[r2SCAN+D3(BJ)] monoclinic tantalum chloride TaCl4 in C2/m, monoclinic, V_Cl[0] defect (site 2 of 3), 40 atoms/cell: net spin magnetic moment per cell = 1 Bohr magnetons, maximum spin magnetic moment on a single atom = 0.123 Bohr magnetons
[r2SCAN+rVV10] trigonal tungsten molybdenum vanadium telluride W2MoVTe8 in P3m1, trigonal, neutral vanadium antisite on the tungsten site (site 1 of 2), 36 atoms/cell (remark: doubtful: the moment doesn't fit the electron count, so bands are partly filled on this k-mesh): net spin magnetic moment per cell = 3.625 Bohr magnetons, maximum spin magnetic moment on a single atom = 1.230 Bohr magnetons
[GGA-PBEsol] orthorhombic magnesium chromium gallium sulfide MgCrGaS4 in Imma, orthorhombic, V_Cr[0] defect, 28 atoms/cell: net spin magnetic moment per cell = 6 Bohr magnetons, maximum spin magnetic moment on a single atom = 2.630 Bohr magnetons
[GGA-PBEsol] wolframite-type InVO4 in P2/c, Ru substituting for In, 1 in 8: net spin magnetic moment per cell = 1 Bohr magnetons, maximum spin magnetic moment on a single atom = 0.602 Bohr magnetons
[r2SCAN meta-GGA] trigonal In5AlN5As in P3m1, trigonal, Zn_Al defect, on 1 of 4 sublattice sites (remark: doubtful: the moment doesn't fit the electron count, so bands are partly filled on this k-mesh): net spin magnetic moment per cell = 0.553 Bohr magnetons, maximum spin magnetic moment on a single atom = 0.028 Bohr magnetons
[r2SCAN+rVV10] delafossite CuAlO2 in R-3m, rhombohedral, Ir_Cu defect, on 1 of 16 sublattice sites: net spin magnetic moment per cell = 2 Bohr magnetons, maximum spin magnetic moment on a single atom = 0.923 Bohr magnetons
[GGA-PBEsol] monoclinic indium vanadium oxide In2V2O7 in C2/m, monoclinic, Pb_In defect, dopant: Pb, 25%: net spin magnetic moment per cell = 3 Bohr magnetons, maximum spin magnetic moment on a single atom = 0.652 Bohr magnetons
[vdW-DF2] tetragonal magnesium cadmium mercury telluride MgCdHgTe3 in P-4m2, tetragonal, V_Cd[0] defect, 24 atoms/cell (remark: doubtful): net spin magnetic moment per cell = 0.245 Bohr magnetons, maximum spin magnetic moment on a single atom = 0.083 Bohr magnetons
[PBEsol+SOC] B1 MgSe, Co_Mg defect, on 1 of 27 sublattice sites: net spin magnetic moment per cell = 2.993 Bohr magnetons, maximum spin magnetic moment on a single atom = 2.281 Bohr magnetons, maximum absolute local orbital moment = 0.601 Bohr magnetons
[r2SCAN meta-GGA] bromellite (BeO), Ge_O defect, on 1 of 24 sublattice sites: net spin magnetic moment per cell = 1.999 Bohr magnetons
[DFT-LDA] orthorhombic ReCl2Br2 in Immm, orthorhombic, Cl_Br[0] defect (site 1 of 2), 30 atoms/cell: net spin magnetic moment per cell = 0.000 Bohr magnetons, maximum spin magnetic moment on a single atom = 0.765 Bohr magnetons
[DFT-LDA] indium aluminum selenide InAlSe3, As_Se defect (next to 3 Al) in a sheet, dopant: As, 8.33% (remark: doubtful: the moment doesn't fit the electron count, so bands are partly filled on this k-mesh): net spin magnetic moment per cell = 0.778 Bohr magnetons, maximum spin magnetic moment on a single atom = 0.062 Bohr magnetons